We ran r²SCAN+rVV10, harmonic on ordered Cd0.5Zn0.5Te in I-42d and found that its r2SCAN frequency of the lowest optical mode at Γ (negative values denote imaginary frequencies) is 40 cm-1, its highest optical phonon frequency at the Gamma point calculated with r2SCAN without LO/TO splitting is 182 cm-1, its ω_min at cell-doubling q-points (r2SCAN, negative if imaginary) is 33 cm-1, its r2SCAN imaginary soft-mode frequency (most negative value, 0 if none) is 0 cm-1, its maximum phonon frequency (r2SCAN) is 197 cm-1 and its phonon DOS centroid (r2SCAN) is 115 cm-1.
When Ga3Mo(NO2)4(NO3)16 (11-1) in P1 is calculated with r²SCAN+rVV10 (remark: perhaps lowered by a distortion), the surface formation energy is 0.18 J/m2.
We ran r²SCAN+rVV10 on a neutral Se vacancy (V_Se) in wurtzite-stannite Cu2CdSiSe4 and found that its change in total cell magnetization due to one vacancy is 0.00 μ_B.
When Pb3SnTe4 in P4/mmm is calculated with HSE06 hybrid DFT, the calculated smallest valence-to-conduction band separation at the same k-point is 0.65 eV.
We ran the study of a defect in DD-RSH-CAM (with r²SCAN's lattice and size correction) on interstitial F (F_i) in AgCuGa2O4 in P-6m2 and found that its DD-RSH-CAM donor transition level below the conduction band minimum is 0.10 eV and its DD-RSH-CAM energy separation between the deepest defect level and the nearer of the VBM and CBM is 0.10 eV.
We ran r²SCAN+rVV10 on CuTeSe (100) in P213 and found that its surface formation energy is 0.38 J/m2.
When Sc2AuGe in P21/m is calculated with r2SCAN meta-GGA, the density is 7.49 g/cm3, the energy relative to competing phases is 40 meV/atom, the cohesive energy per atom is 4.69 eV/atom and the total DOS at the Fermi energy is 0.68 per eV per atom.
We ran r²SCAN+rVV10 on Ac2SnTe in I41/amd and found that its E_form is -1.41 eV/atom.